| compound | symmetry | functional | shear modulus [GPa] | Young's modulus [GPa] |
|---|---|---|---|---|
| Ta4MoAs4 | I4/m | PBEsol | 81 | 204 |